DFT results

When gaseous Ge2H4⁺ (doublet, cation of: digermene) is calculated with ωB97X-D3(BJ), the Hirshfeld charge on each GeH2 group is 0.50 e and the Hirshfeld spin population on each GeH2 group is 0.50.